DFT results

- cubic-derived (Fm-3m) HfO₂ (111) film with 5 layers of metal ions and vacuum on both sides, 2 H₂O adsorbed on each surface per 44 Å² cell: PBEsol on r2SCAN+rVV10 geometries (remark: not checked against measurements; the film left that phase as it relaxed, and what it became depends on the search; sensitive to the arrangement of H) absolute difference in E_vac between the top and bottom surfaces 0.82 eV
- freestanding Hf₀.₅Zr₀.₅O₂ membrane with (110) faces and 8 cation layers, derived from the monoclinic P21/c polymorph, alternating Hf and Zr planes, 1 HCl adsorbed per 38 Å² cell on each surface: r2SCAN+rVV10 (remark: not checked against measurements; sensitive to the arrangement of H) absolute difference in E_vac between the top and bottom surfaces 0.13 eV, ionisation energy change ΔIE from the bare film (bulk band-edge reference, two-face average) 2.02 eV